Simulation summary

U3Si [I4/mcm] by r²SCAN => net moment 0.4 μB per atom